DFT (r2SCAN) gives an O atom (bonded to 1 In, 1 Ga and 2 Zn; 3.76 Å from the defect) at an O vacancy (charge +2; the missing O was bonded to 2 In and 1 Zn; nearest metals Zn at 2.0 Å, In at 2.5 Å, In at 2.6 Å, Zn at 2.8 Å and Zn at 3.0 Å) in amorphous InGaZnO4 (cooled at 270 K/ps) (remark: not checked against measurements; a learned potential made the glass; includes a lasting rearrangement of the glass; without the cell's charged background, about 0.2 eV higher per unit of positive charge; with the core hole its sign may differ) an initial-state O 1s binding energy relative to the average for oxygen in the defect-free film of 0.15 eV and an O 1s binding energy shift in the initial-state approximation, relative to the same atom without the defect of -0.01 eV. transition-state theory on HSE06-D3(BJ)//r²SCAN+rVV10 gives MoF6 adsorbed on a full inhibitor layer of acetic acid (bound by AcOH + NH2* → C2H3O2* + NH3; 4.3 per nm²), less one molecule per cell, on amorphous Si3N4 film surface with NH2 and NH site densities of 4.3 and 4.3 nm⁻², respectively (1.16 nm² cell, gas at 10 Pa) (remark: not checked against measurements; one patch of a glass that a learned potential made; the slab has a lower form; with estimated vibrations) a log10(equilibrium coverage) of the molecularly adsorbed species at 400 °C, as a fraction of sites and with reactions neglected of -8.1. DFT-PBEsol predicts that Ni diffusion along the Σ7 (321)[-111] symmetric tilt grain boundary in bcc W (remark: the same calculation in r2SCAN missed its lab check) has an activation energy Q for diffusion parallel to [-111], incl. any defect formation of 0.80 eV, an activation energy Q for diffusion parallel to [1-45], incl. any defect formation of 4.18 eV, an activation energy in the easiest direction minus the bulk value of -3.97 eV and an effective boundary activation energy with segregation, Qgb + E_seg, minus the bulk activation energy (lowest-Q direction) of -5.33 eV. PBE0-D3(BJ)/SMD//B3LYP-D4 with 12 explicit outer waters gives the aqueous half-reaction [Ce(C2O4)(H2O)6]²⁺ + e⁻ ⇌ [Ce(C2O4)(H2O)6]⁺ (ligand, in any protonation state: oxalate) (remark: the method's mean absolute error on like measurements is 0.19 V) a standard-state reduction potential referenced to SHE of 1.76 V.